Within RPBE//r²SCAN+rVV10, the ligand transfer F* + SiCl4 → Cl* + SiFCl3, which hands Cl to a top Al atom (originally bonded to 3 O and 3 F; already with 2 Cl in place of as many F) on fluorinated α-phase Al2O3(0001) with 15.3 F per square nanometre (1.37 nm² supercell) (remark: not checked against measurements) is found to have an adsorption energy before reaction (negative if bound) of 0.20 eV.

Within TASK on r²SCAN+rVV10 geometries, a zero-bias junction of FE Hf0.5Zr0.5O2(001) (Pca2_1) with Ti-terminated TiN(111) on both sides (8 cation planes thick, ordered alloy, rock-salt TiN strained to fit the film, abrupt single-domain model, polarization counted from cubic fluorite, with Sc in place of all the outermost cations and 1/2 O removed for each outermost cation at its top interface, polarized toward the top interface) (remark: not checked against measurements; electrons in the film probably pin an interface's barrier; the film became distorted at an interface; the reference film became distorted at an interface) is found to have a shift of the top interface's electron barrier from the stoichiometric interface's of -0.05 eV.

A tantalum–aluminum defect pair (Ta_Hf–Al_Hf) in hafnium zirconium oxide HfZrO4 (space group #7) (polar orthorhombic phase, Hf and Zr in alternate (001) planes, charge +1, spin 1/2, about C1 symmetry, nucleus: O with 1 Al at 1.95 Å, 1 Zr at 2.37 Å and 1 Hf at 2.47 Å, with the most spin) was studied in r²SCAN on HSE06 geometries (remark: in a test radical the isotropic part was over 25% off the all-electron value), where its isotropic ¹⁷O hyperfine coupling a equals -90.5 MHz and its axial ¹⁷O hyperfine coupling b (A∥ = a + 2b) equals -110 MHz.

The band of the O-H stretch of hydrogen-bonded OH bonded to Si (the 2nd highest in wavenumber of 4 such; one mode per cell) at the reacting site before the step Si-O-H* + HfCl4 → Si-O-HfCl3* + HCl (earlier: SiCl4 binds at O-H and loses Cl as HCl, then H2O replaces the grafted group's Cl with OH, releasing HCl (three times)) on α-cristobalite SiO2(101) with 4.9 single silanols per nm² (1.6 nm² cell) was studied in rev-vdW-DF2 (remark: not checked against measurements), where its infrared intensity (per cell, field normal to the surface) equals 90 km/mol.

Within DFT (r2SCAN), an O atom (bonded to 1 In and 3 Zn; 3.77 Å from the defect) at an O vacancy with one H 2.3 Å away (charge -1; as H on metal; the missing O was bonded to 1 In and 3 Zn; the metals nearest to the vacant site are In at 1.9 Å, Zn at 2.0 Å, Zn at 2.2 Å, Zn at 2.2 Å and In at 3.0 Å) in amorphous In-Zn oxide (In:Zn = 1:1) (remark: such values missed their lab check; a learned potential made the glass; it may ionize in a larger cell; metals trap two of the electrons, and in HSE06 such forms are almost never as stable as charge +1) is found to have a quadrupole coupling C_Q of ¹⁷O of 2.05 MHz and a field-gradient asymmetry η of 0.45.

Interstitial Ru in Zn4SeS3 (space group P-43m) (an ordered alloy) was studied in DD-RSH-CAM (remark: a lower state may be missing; this method missed its lab check on levels), where its zero phonon line (electron capture at charge +2) equals 2.09 eV, its relaxation energy (electron capture at charge +2) equals 0.55 eV, its mean phonon energy (electron capture at charge +2) equals 24 meV, its lower bound on the Huang Rhys factor (electron capture at charge +2) equals 23.0, its classical barrier to nonradiative capture (electron capture at charge +2) equals 1.07 eV and its emission peak if radiative (electron capture at charge +2) equals 1.54 eV.

The reaction Si-Si + HCl → Si-Cl + H-Si of one molecule with one Si-Si bond in Si52N56H16 model of Si-rich a-SiN:H with 13% hydrogen content (one 2.6 Å bond taken for a low-energy product, attacked Si (2 N and 2 Si neighbours) and leaving Si (1 N and 3 Si neighbours at 109°, 112° and 126° to the bond)) was studied in r²SCAN+rVV10 (remark: the glass is a bond-switching model; the molecule splits at another bond first), where its zero-point correction to the reaction energy (from the free gas and the empty glass) equals 0.08 eV.

Within hybrid DFT (HSE06), a nitrogen–germanium defect pair (N_i–Ge_Al) in w-AlN (charge -1, spin 1/2, about Cs symmetry, nucleus: Ge with 4 N at 1.79 to 2.03 Å, part of the defect and with the most spin) (remark: this charge is never the stable one; the isotropic part lacks core polarization) is found to have a principal ⁷³Ge hyperfine value (smallest in size) of -387 MHz, a principal ⁷³Ge hyperfine value (middle in size) of -388 MHz and a principal ⁷³Ge hyperfine value (largest in size) of -429 MHz.

A C atom (bonded to 2 H, N and C; one of 4 alike) of intact adsorbed SiH2(NEt2)2 on Ru(0001) with 1 ML of H in fcc sites (θ = 0.63 nm⁻²) was studied in RPBE ΔSCF on r²SCAN+rVV10 geometries (remark: its lab check passed, but had no case like this; at best metastable, as a reacted form is lower), where its core-level C 1s binding energy (from the Fermi level, calibrated to one measured line) equals 285.47 eV.

the Ca-Au compound CaAu2 (space group #74) was studied in DFT (PBEsol) (remark: not checked against measurements), where its ballistic conductance per area (across the (111) plane) equals 0.523 ×10¹⁵ S/m² and its ballistic conductance per area (mean over all planes) equals 0.489 ×10¹⁵ S/m².

Within r²SCAN molecular dynamics, one impact of a neutral 25 eV Ar atom on hydroxylated monoclinic HfO2(001), with 7.6 bridging OH per nm², after adding 7.6 HF per nm² (incident along the normal, aimed at a point 0.1 Å from the highest Hf atom, on a line that passes 0.70 Å from F at the top and 1.99 Å from H at the top, slab at 0 K, at the moment of the greatest force on the projectile) (remark: the total energy wasn't well conserved; one trajectory, not a mean) is found to have a kinetic energy of the projectile of 13.73 eV.

Within HSE06 on r²SCAN geometries, a Zn atom (bonded to 4 O; 2.34 Å from the defect) at interstitial H (charge +1; as a hydroxyl; nearest metals Zn at 2.3 Å, Ga at 2.5 Å, Ga at 2.6 Å, In at 2.6 Å and In at 2.9 Å) in amorphous In-Ga-Zn-O (In:Ga:Zn = 2:1:3) (remark: such values missed their lab check; a learned potential made the glass) is found to have a quadrupole coupling C_Q of ⁶⁷Zn of 21.8 MHz.

An ordered monolayer of the alkyne C8H6 (R-C≡CH → RCC* + ½ H2, R = phenyl) on pristine Cu(100) was studied in rev-vdW-DF2 (remark: this kind of calculation missed its lab check), where its packing density with the lowest energy per molecule (out of 3.94, 4.51 and 5.26) equals 3.94 molecules/nm².

An O atom (bonded to 3 Ga; 2.99 Å from the defect) at an O vacancy holding one H (charge +1; as H on metal; the missing O was bonded to 3 Ga; nearest metals Ga at 1.9 Å, Ga at 2.3 Å, Ga at 2.7 Å, Ga at 2.9 Å and Ga at 2.9 Å) in amorphous In-Ga oxide (In:Ga = 1:2) was studied in HSE06 on r²SCAN geometries (remark: such values missed their lab check; a learned potential made the glass), where its quadrupole coupling C_Q of ¹⁷O equals 6.70 MHz.

An O atom (bonded to 2 Ga and 1 Zn; 3.02 Å from the defect) at an O vacancy (charge 0; the missing O was bonded to 2 Ga and 1 Zn; nearest metals Ga at 1.6 Å, Ga at 1.8 Å, Zn at 2.5 Å, Zn at 3.0 Å and Zn at 3.4 Å) in amorphous GaZnO_x (Ga/Zn = 1/5) was studied in DFT (r2SCAN) (remark: not checked against measurements; a learned potential made the glass; with the core hole its sign may differ), where its initial-state O 1s binding-energy shift (relative to its element's mean in the defect-free film) equals -0.42 eV and its initial-state O 1s binding-energy shift (relative to the same atom without the defect) equals -0.24 eV.

Within transition-state theory on RPBE with PBEsol's prefactor, an individual Mg adatom at the Rh(111) B-step with triangular microfacets (remark: the same calculation in r2SCAN+rVV10 missed its lab check on barriers) is found to have a rate per path of hopping on the terrace (25 °C) of 1.3e+11 s⁻¹.

a wurtzite AlN(0001) capacitor with short-circuited Al(111) electrodes (8 cation planes thick, fcc Al strained to fit the film, abrupt single-domain model, polarized from bottom to top, with one N vacancy in the outermost layer at the top interface, one per 58 Å², neutral cell) was studied in PBEsol with a finer k-mesh on r²SCAN+rVV10 geometries (remark: not checked against measurements; an electrode reconstructed), where its vacancy formation energy (relative to N2 at 0 K, uncorrected) equals 3.88 eV.

A cobalt substitutional on hafnium (Co_Hf) in zircon-type HfSiO4 (total spin moment of 6 μB in the +1 charge state and 5 μB in the 0 charge state) was studied in DFT (r2SCAN) (remark: the same atoms are lower as another defect; the spin is unsure; one charge would lose its carrier to a band; depends on the cell's size; such energies were too low in their lab check), where its vertical emission energy if radiative (electron capture at charge +1) equals 5.79 eV and its vertical photoionization energy (hole release from charge +1) equals 0.20 eV.

Within RPBE, Au hopping along the coincidence-site interface of Cu(111) with Si-terminated cubic 3C-SiC(111) (coincidence-site match of 13:9 surface cells, θ = 13.9°, SiC strain -1.4%, -1.4%) (remark: the same calculation in r2SCAN missed its lab check; an idealized interface) is found to have a segregation energy from its most stable site in bulk Cu (negative if bound) of -0.40 eV.

An unsupported (10-11) film with a thickness of 1.05 nm, made of Re (space group #194) (slab of 10 atomic layers cleaved to leave Re 0.35 Å above the underlying plane on each face) was studied in RPBE on rescaled r²SCAN geometries (remark: this method missed its lab check on elements' work functions), where its work function equals 4.79 eV.

Within harmonic transition-state theory on rev-vdW-DF2, the reaction Ti(cyclo[CCHCHCHCH])* → Ti* + cyclo[CCHCHCHCH]* on N/Ti-terminated TiN(100) (remark: this method missed its lab check on barriers) is found to have a log10 of the forward rate constant in s⁻¹ (200 °C) of -17.7, a log10 of the forward rate constant in s⁻¹ (300 °C) of -12.2, a log10 of the forward rate constant in s⁻¹ (400 °C) of -8.3 and a log10 of the backward rate constant in s⁻¹ (300 °C, per site at unit coverages) of 8.3.

Within binary-encounter-Bethe (BEB) theory on Hartree-Fock orbitals with an ωB97M-V threshold, gaseous SiH2(OH)2 (name: dihydroxysilane) (remark: this method missed its lab check) is found to have a peak total electron-impact ionization cross section of 6.77 Å².

Within ωB97X-D3(BJ), the gas-phase ligand exchange Sc(N(CH3)2)3 + Al(CH3)3 → Sc(N(CH3)2)2(CH3) + Al(N(CH3)2)(CH3)2 is found to have a reaction entropy at 298 K and 1 bar of 6.2 J/(mol K) and a zero-point contribution to the reaction enthalpy of 0.9 kJ/mol.

the hydrolysis of the Si–N linkage of the SiF2-NH moiety in a ring-shaped silicon nitride model cluster, SiF2NH(SiH2NH)3, in water with H3O⁺ acting as the acid (associative attack at 1 molar etchant, with 3 more water molecules included explicitly) was studied in ωB97M-V/SMD//B3LYP-D4 (remark: this method missed its lab check; ωB97M-V's Si-N barriers are far below those from measured etch rates), where its Gibbs energy barrier at 25 °C (largest rise from the reactants or any minimum reached first) equals 52.9 kJ/mol, its log10 of the Eyring rate per bond in s⁻¹ (25 °C, 1 mol/L of etchant) equals 3.5 and its log10 of the second-order Eyring rate constant per bond in L mol⁻¹ s⁻¹ (25 °C, dilute limit) equals 3.5.

subsurface F interstitial at the Si-terminated PtSi(011) surface (lattice setting b < a < c, 1.3 × 10¹⁴ F atoms/cm², most stable site at depth 2.37–4.73 Å) was studied in rev-vdW-DF2, where its height of F above the clean surface's top atoms equals -5.15 Å, its distance from F to the nearest Si equals 1.64 Å and its Bader charge of F equals -0.89 e.

Within r²SCAN ΔSCF, an O atom (bonded to 3 Al at 1.77 to 2.11 Å; 2.1 Å from the defect's centre; 3.4 Å into the amorphous Al2O3 from the electrode's outer plane) at an O vacancy (2.0 Å into the amorphous Al2O3 from the electrode's outer plane) in a stack of TaN(001)/a-Al2O3/TaN(001) stack with 4.8 extra O atoms per nm² (remark: atoms' shifts narrowly missed their lab check; one small model of the interface; the stack has a lower, rebuilt form; includes a wider rearrangement of the stack) is found to have a core-level O 1s binding-energy shift (relative to the same atom without the defect) of 0.46 eV.

A rhodium substitutional on lanthanum (Rh_La) in hexagonal La2O3 (space group #164) was studied in hybrid DFT (HSE06) (remark: less sure for a partly filled d or f shell; r2SCAN misplaces the host's 4f levels; the host's gap may be too narrow), where its transition level above valence band (+4/+2) equals 0.91 eV and its transition level below conduction band (+4/+2) equals 4.32 eV.

Within LAK on r²SCAN geometries, the P-4m2 phase of InAlP2 with silicon substituted for 3.12% of its indium atoms (3.4×10²⁰ dopants per cm³) (long-range-ordered alloy, regularly spaced neutral dopants, constrained to the pristine r2SCAN cell, no SO coupling) (remark: the same calculation in HSE06 missed its lab check; the sampled k-points may miss some valleys) is found to have a Fermi level above the valence band edge of 2.406 eV, an optical effective mass of the electrons of 0.471 m_e and a unscreened plasma energy of 0.998 eV.

A Ga atom (bonded to 4 O; 2.48 Å from the defect) at interstitial H (charge -1; as a hydroxyl; nearest metals Zn at 2.5 Å, Ga at 2.5 Å, Zn at 2.5 Å, Ga at 2.7 Å and Zn at 3.0 Å) in amorphous In-Ga-Zn-O (In:Ga:Zn = 1:3:6) was studied in HSE06 on r²SCAN geometries (remark: such values missed their lab check; a learned potential made the glass; metals trap two of the electrons, and in HSE06 such forms are almost never as stable as charge +1; includes a lasting rearrangement of the glass), where its quadrupole coupling C_Q of ⁷¹Ga equals 17.8 MHz.

Within DFT (r2SCAN), Ga on P's site at the P core of the 90° Shockley partial in InP (space group F-43m) (Burgers vector 1/6⟨112⟩, line along ⟨110⟩, glide plane (111), core structure: glide set, with the double-period reconstruction, one defect per 16.7 Å of line) (remark: this method missed its lab check in Si) is found to have a binding energy to the dislocation (positive if they attract, Fermi level 0.49 eV above the valence band) of 1.79 eV and a binding energy to the dislocation (positive if they attract, Fermi level 1.03 eV above the valence band) of 1.98 eV.

Ba on Ge's site in Ge4SeS3 (space group P-1) (an ordered alloy, on the 2i site with 3 S neighbours at a mean 2.44 Å) was studied in r²SCAN+rVV10 with HSE06 band edges, where its only stable charge equals 0.00 e.

Within DFT (r2SCAN), the H-decorated V_O near the interface between the (100) face of orthorhombic Hf0.5Zr0.5O2 and amorphous SiO2 (depth into orthorhombic Hf0.5Zr0.5O2 from interface 1: 1.8 Å) (remark: one site in one model; the defect moves or rebonds away from this site; the passivant doesn't stay bonded at the defect; a nearby site is lower; a lower state of another sort isn't counted; includes a wider rearrangement of the stack; its depth differs with its charge; not checked against measurements) is found to have a binding energy (positive if bound) relative to a free H atom (Fermi level at the VBM of orthorhombic Hf0.5Zr0.5O2) of 3.96 eV and a binding energy (positive if bound) relative to a free H atom (Fermi level at mid-gap of orthorhombic Hf0.5Zr0.5O2) of 1.73 eV.